compound, symmetry, theory, remark, theoretical largest gap near EF [eV]
ordered Hg0.25Zn0.75Se0.5Te0.5, R3m, DFT-HSE06, doubtful, 0.505